DFT results

According to r2SCAN+U, triclinic CuCrO4 (space group P-1, #2) has a shear elastic modulus of 27 GPa and a Young's modulus of 61 GPa.